Computed values

| Formula | Case | Theory | Remark | Density of states N(E) averaged over approximately E_F ± 0.2 eV [states/eV per atom] |
|---|---|---|---|---|
| rock-salt lanthanum monoantimonide | (001) in-plane biaxial strain of +2% | DFT (PBE) | doubtful | 0.124 |